According to r²SCAN+rVV10, a (001)-oriented ferroelectric KNbO3 film (P4mm) sandwiched between short-circuited cobalt-terminated CoAl(001) electrodes (17 cation planes thick, ending in NbO2, CsCl-type CoAl strained to fit the film, abrupt single-domain model, at the interface that the polarization points toward) (remark: not checked against measurements) has an areal density of contacts from the film's O to the electrode's Co of 12.7 per nm², a shortest length of contacts from the film's O to the electrode's Co of 1.90 Å, a mean length of contacts from the film's O to the electrode's Co of 1.90 Å, an areal density of contacts from the film's Nb to the electrode's Co of 25.4 per nm², a shortest length of contacts from the film's Nb to the electrode's Co of 2.67 Å and a mean length of contacts from the film's Nb to the electrode's Co of 2.67 Å.